DFT results

r²SCAN+U run on cobalt pyroarsenate (Cm, no. 8) finished: mean phonon frequency ⟨ω⟩ for Co atoms = 186 cm^-1, mean phonon frequency ⟨ω⟩ for As atoms = 326 cm^-1, mean phonon frequency ⟨ω⟩ for O atoms = 461 cm^-1
DFT-r2SCAN run on DyMoO4F (P21/c), at 600 K finished: cubic force at classical thermal amplitudes (% of harmonic) = 20, 100 × τ_4ph⁻¹/τ_total⁻¹ for heat-carrying modes = 29, percentage contribution of tunneling to thermal conductivity = 34
DFT-r2SCAN run on WCa3N4 (Pnma, no. 62) finished: dNN(W–N) = 1.82 Å, dNN(Ca–N) = 2.22 Å
r²SCAN+SOC run on defect chalcopyrite cadmium indium telluride finished: Seebeck coefficient S of the undoped material at 600 K = -569 μV K⁻¹, Seebeck coefficient S of the undoped material at 900 K = -338 μV K⁻¹